According to PET-OMAD-S (machine-learned potential), RuLa<sub>5</sub>Se<sub>4</sub> (#87) has a bulk modulus of 66 GPa.
According to MACE-MPA-0 (machine-learned potential), Cd<sub>2</sub>RbCsAs<sub>2</sub> (#99) has a bulk modulus of 17 GPa.
According to DFT (r2SCAN), PbLaO (#129) has a bulk modulus of 62 GPa.
According to DFT-PBEsol, Sn<sub>6</sub>CuAu<sub>3</sub>Pd<sub>2</sub> (#12) has a bulk modulus of 100 GPa.
At the MACE-MPA-0+D3(BJ) (machine-learned potential) level, ordered GaSe<sub>0.75</sub>S<sub>0.25</sub> (#12) shows a bulk modulus of 39 GPa.
According to DFT (r2SCAN), ZrAg<sub>3</sub>KSe<sub>4</sub> (#215) has a bulk modulus of 31 GPa.
According to PET-MAD-S 1.6 (machine-learned potential), SrBaSbCl (#160) has a bulk modulus of 25 GPa.
According to MEAM (force field), Co<sub>3</sub>Fe<sub>3</sub>Mn (#42) has a bulk modulus of 194 GPa.
According to DFT-PBEsol, Zn<sub>2</sub>KCsAs<sub>2</sub> (#164) has a bulk modulus of 34 GPa.
According to DFT-PBEsol, CdNa<sub>2</sub>STe (#156) has a bulk modulus of 28 GPa.
At the DFT-PBEsol level, TiCuGe (#186) shows a bulk modulus of 145 GPa.
At the DFT (r2SCAN) level, Ca<sub>6</sub>SeTe<sub>5</sub> (#12) shows a bulk modulus of 41 GPa.
According to MACE-MPA-0 (machine-learned potential), delafossite CuScO2 (R-3m) has a bulk modulus of 138 GPa.
According to PET-OMAD-S (machine-learned potential), Ba2HfSe4 (I4/mmm) has a bulk modulus of 51 GPa.
According to rVV10, LiScI4 (C2/m) has a bulk modulus of 18 GPa.
According to SevenNet-0 (machine-learned potential), AgAuPdSn (P3m1) has a bulk modulus of 99 GPa.